| Formula | Symmetry | Case | Method | Result |
|---|---|---|---|---|
| Mg₂SiAl₂ | P2/m | - | HSE06 | near-Fermi-level density of states (DOS, window half-width ≈ 0.4 eV) 0.324 states/eV per atom; Γ-point frequency of the computational cell's topmost phonon branch 356.6 cm⁻¹ |
| PdCuTe₂Se₂ | P2 | 4/4 superlattice | HSE06 | near-Fermi-level density of states (DOS, window half-width ≈ 0.4 eV) 0.347 states/eV per atom |
| B19 TiPd | - | - | mTASK | near-Fermi-level density of states (DOS, window half-width ≈ 0.4 eV) 0.906 states/eV per atom |
| BaPdRuGe2 | I-4m2 | - | PBEsol | near-Fermi-level density of states (DOS, window half-width ≈ 0.4 eV) 0.396 states/eV per atom |
| HfZr₃Ti₃In | P-6m2 | 1/1 superlattice | WC | near-Fermi-level density of states (DOS, window half-width ≈ 0.4 eV) 1.207 states/eV per atom |
| Zr₃Ta₃Ir₂ | R32 | - | BEEF-vdW | near-Fermi-level density of states (DOS, window half-width ≈ 0.4 eV) 0.851 states/eV per atom |
| ZrPdGa | P6₃/mmc | - | mBEEF | near-Fermi-level density of states (DOS, window half-width ≈ 0.4 eV) 0.515 states/eV per atom |
| Nb₅V₅Cr₂ | Pmma | 2/2 superlattice | r2SCAN | near-Fermi-level density of states (DOS, window half-width ≈ 0.4 eV) 1.162 states/eV per atom |
| ordered Ba₀.₅Sr₀.₅Sb₂ | P-1 | 2/2 superlattice | PBEsol | near-Fermi-level density of states (DOS, window half-width ≈ 0.4 eV) 0.300 states/eV per atom |
| Sc2C | Fd-3m | - | AM05 | near-Fermi-level density of states (DOS, window half-width ≈ 0.4 eV) 0.793 states/eV per atom |
| Mo2SiGe3 | Amm2 | - | r2SCAN | near-Fermi-level density of states (DOS, window half-width ≈ 0.4 eV) 0.168 states/eV per atom; Voigt–Reuss–Hill shear modulus 161.5 GPa; Young's modulus E in the Hill approximation 375.6 GPa; Hill-averaged Poisson ratio 0.163; longitudinal sound velocity vl (polycrystalline) 6.956 km s⁻¹; polycrystalline shear wave velocity 4.413 km s⁻¹ |
| ordered Ta₂.₅Nb₂.₅Mn | Pmma | 2/2 superlattice | r2SCAN | near-Fermi-level density of states (DOS, window half-width ≈ 0.4 eV) 0.954 states/eV per atom |